Simulation summary

compound  symmetry  system  functional  remark  vL (polycrystal) [km/s]  S-wave velocity of the polycrystalline material [km/s]  θD from the mean sound velocity [K]
PdFr2F6  Fm-3m  -  PET-MAD-S 1.6 (machine-learned potential)  -  3.086  1.699  206.6
CdKRbTe  F-43m  -  PET-MAD-S 1.6 (machine-learned potential)  -  2.628  1.508  147.7
Ir7Co  Fm-3m  -  SevenNet-l3i5 (machine-learned potential)  -  4.890  2.442  337.1
Pt8Fe3  C2/m  -  DFT (r2SCAN)  -  4.409  2.125  290.7
Ge6SiO8  F-43m  -  SevenNet-0 (machine-learned potential)  -  3.902  2.190  284.9
LiGdMg2  I4/mmm  -  hybrid DFT (HSE06)  -  3.639  1.844  210.6
SnFe2  P-3m1  -  DFT (PBEsol)  -  4.558  1.954  271.3
GaPdTa6  Pm-3  -  PET-OMat-S (machine-learned potential)  -  4.260  2.178  280.1
V3MgN  Pm-3m  in the unit cell of MgTi3N  PET-OMat-S (machine-learned potential)  -  6.114  1.766  244.3
PdGdMg2  I4/mmm  -  hybrid DFT (HSE06)  -  3.353  1.112  136.8
elpasolite-type AgKCs2F6  -  -  SevenNet-0 (machine-learned potential)  doubtful: the cell is unstable against strain in DFT  3.306  1.717  207.6
full-Heusler TiFe2Ge  Fm-3m  -  SG4  -  7.152  4.129  601.5
Mn2Hf2N  Cmmm  -  DFT (PBEsol)  -  5.102  2.917  404.0
Ir21B6Sn2  Fm-3m  -  MACE-MPA-0 (machine-learned potential)  -  4.714  2.054  293.2
Au3Ta  Pm-3m  -  PET-OMat-S (machine-learned potential)  -  3.125  1.041  134.0
Mn2SbBi  R-3m  on the lattice of Sc2SbBi  DFT (r2SCAN)  -  2.948  1.662  185.2